DFT results

We ran r2SCAN on Ba2AgCuTe2F2 (space group P-4m2) (remark: has imaginary modes) and found that its wavenumber of the most imaginary phonon mode is -20 cm^-1, its maximum phonon wavenumber is 319 cm^-1 and its highest zone-center longitudinal optical phonon frequency is 319 cm^-1.
We ran r2SCAN on CaZrNi2As2 (space group P63/mmc) and found that its intrinsic resistivity at 300 K is 36.0 μΩ·cm.